r2SCAN run on ordered Ba₀.₅Sr₀.₅, (001)-oriented film, ~10 Å thick finished: work function = 2.4 eV
HSE12 run on MgGa (P-6m2), (11-20) surface, 6.3 Å film finished: calculated electronic band gap = 0.0 eV